Calculated properties

Task: estimate the a learned potential, harmonic, on a structure that the potential relaxed and DFT didn't result for Na5C8S2 (Imm2, #44).
Answer: lowest optical phonon at Γ (negative if imaginary) by a learned potential 27 cm⁻¹, highest phonon at Γ without the LO shift by a learned potential 1392 cm⁻¹, lowest phonon among the waves that double the cell (negative if imaginary) by a learned potential 14 cm⁻¹, most imaginary phonon (negative, or 0 if there is none) by a learned potential 0 cm⁻¹, top of the phonon spectrum by a learned potential 1561 cm⁻¹ and mean phonon frequency by a learned potential 542 cm⁻¹

Q: What does the Boltzmann equation for a metal (r2SCAN, scaled by Ziman's formula, with PBEsol's spin-orbit correction) give for Os2O3Br4 (Pmmm, #47) (spin-orbit: if heavy)?
A: The phonon-limited resistivity at 77 K by Ziman's formula in r2SCAN, with any correction for spin-orbit coupling is 3.71 μΩ cm.

Q: What does Boltzmann equation in PET-MAD, on a structure that the potential relaxed and DFT didn't give for Cu2MgO3 (Pmmn) (temperature: 300)?
A: The mean lattice thermal conductivity at 300 K by the Boltzmann equation in a learned potential is 13.91 W/(m K), the lattice thermal conductivity in its best direction at 300 K by the Boltzmann equation in a learned potential is 19.67 W/(m K), the lattice thermal conductivity in its worst direction at 300 K by the Boltzmann equation in a learned potential is 10.73 W/(m K), the ratio of the best direction's lattice thermal conductivity to the worst's at 300 K by the Boltzmann equation in a learned potential is 1.83, the mean lattice thermal conductivity with one isotope of each element at 300 K by the Boltzmann equation in a learned potential is 14.16 W/(m K) and the mean width of the phonons, as a share of their frequency, at 300 K by the Boltzmann equation in a learned potential is 2.20 %.

Q: What does HSE06 give for Ge2Te3 (C2)?
A: The calculated band gap is 1.34 eV.

Task: estimate the harmonic phonons in HSE06 (as a correction to r2SCAN's) result for Li3NbO4 (Pmn21, #31) (element: Li).
Answer: lowest optical phonon at Γ (negative if imaginary) by HSE06 119 cm⁻¹, highest phonon at Γ without the LO shift by HSE06 845 cm⁻¹, lowest phonon among the waves that double the cell (negative if imaginary) by HSE06 77 cm⁻¹, most imaginary phonon (negative, or 0 if there is none) by HSE06 0 cm⁻¹, top of the phonon spectrum by HSE06 875 cm⁻¹ and mean phonon frequency by HSE06 403 cm⁻¹

Task: estimate the r2SCAN result for V2CrMnSi (R3m, #160).
Answer: largest atomic moment 2.25 μB and magnetisation 0.00 T

Task: estimate the HSE06+D3 result for CdZnTeSe (R3m).
Answer: volume 27.6 Å³ per atom

Task: estimate the r2SCAN, for the best-conducting or the mean polarisation result for C17H50Br (P1) (wavelength: 633, thickness: 10).
Answer: energy of the lowest plasmon for the best-conducting or the mean polarisation 2.23 eV

Q: What does r2SCAN+rVV10 give for Cs2RbAsTe3 (C2/c, #15)?
A: The magnetic moment is 0.00 μB per atom.

Q: What does r2SCAN+rVV10 give for RaTiS3 (P63/mmc, #194)?
A: The shear modulus is 17 GPa and the Young's modulus is 45 GPa.

Q: What does r2SCAN give for Rb3Zn4As4I (P4/mmm)?
A: The volume is 26.9 Å³ per atom.

Q: What does HSEsol give for BaAl4Se7 (Pc)?
A: The calculated band gap is 3.36 eV.

Task: estimate the PBEsol result for Na2CaNb3N6 (C2/m).
Answer: formation energy -1.04 eV per atom

Task: estimate the PBEsol result for Ta2ZnC (P63/mmc).
Answer: shear modulus 108 GPa and Young's modulus 275 GPa

Task: estimate the r2SCAN result for CaSc3O5 (Cmcm, #63).
Answer: contrast of the reflectance between polarisations at 633 nm 44 points, mean ε2 of the transitions between bands from 800 to 2500 nm 8.7, mean absorption of a small sphere in water from 700 to 1350 nm 30.0 μm² per μm³ and mean absorption of a small sphere in water from 400 to 700 nm 5.2 μm² per μm³

Task: estimate the r2SCAN result for BaNb2O6 (Pbcn, #60).
Answer: magnetic moment 0.00 μB per atom

Task: estimate the r2SCAN's bands and phonons, by Fröhlich's formula result for YSbO4 (P2/c).
Answer: Fröhlich coupling α of the more strongly coupled carrier, with r2SCAN's phonons 5.5

Task: estimate the r2SCAN result for the (010) face of LaErSc2O6 (Pmc21, #26).
Answer: surface energy 1.34 J/m²

Task: estimate the Boltzmann equation in r2SCAN, with Zn's mass set to 9 result for BeZnSnGeP4 (I-4) (temperature: 300, mass of: Zn, mass: 9.0).
Answer: mean lattice thermal conductivity at 300 K by the Boltzmann equation in r2SCAN, with one element's mass changed 36.83 W/(m K), lattice thermal conductivity in its best direction at 300 K by the Boltzmann equation in r2SCAN, with one element's mass changed 38.17 W/(m K), lattice thermal conductivity in its worst direction at 300 K by the Boltzmann equation in r2SCAN, with one element's mass changed 34.15 W/(m K), ratio of the best direction's lattice thermal conductivity to the worst's at 300 K by the Boltzmann equation in r2SCAN, with one element's mass changed 1.12, mean lattice thermal conductivity with one isotope of each element at 300 K by the Boltzmann equation in r2SCAN, with one element's mass changed 43.23 W/(m K) and mean width of the phonons, as a share of their frequency, at 300 K by the Boltzmann equation in r2SCAN, with one element's mass changed 0.30 %

Task: estimate the r2SCAN result for Ti5ZnB4N (Pmmm, #47).
Answer: volume 10.7 Å³ per atom

Task: estimate the r2SCAN+rVV10 result for HgSbTeO6 (P312).
Answer: shear modulus 25 GPa and Young's modulus 68 GPa

In experiments on HgO (Pnma), the band gap is 2.2 eV.
Task: estimate the DD-r2SCANH with spin-orbit coupling result for HgO (P3221).
Answer: calculated band gap 2.93 eV

Task: estimate the r2SCAN+rVV10 result for NaLaSnTe3 (Imm2, #44).
Answer: magnetic moment 0.00 μB per atom

Task: estimate the Boltzmann equation in the hybrid HSE06 result for Lu2MoO6 (P321).
Answer: share of the lattice thermal conductivity that is tunnelling between modes at 300 K by the Boltzmann equation in HSE06 30.00 %, ratio of the best direction's lattice thermal conductivity to the worst's at 300 K by the Boltzmann equation in HSE06 1.50, lattice thermal conductivity in its worst direction at 300 K by the Boltzmann equation in HSE06 1.34 W/(m K), mean width of the phonons, as a share of their frequency, in HSE06 at 300 K 3.3 % and mean lattice thermal conductivity in HSE06 at 300 K 1.57 W/(m K)